Simulation summary

Crystal, Symmetry, System, Theory, Result
WMo5N6, C2/m, +3.38% shear strain between [100] and [001], WC, calculated Eg 0.00 eV
HfTiTe4, -, sheet, optB88-vdW, DOS near EF (about ±0.2 eV) 0.372 states/eV per atom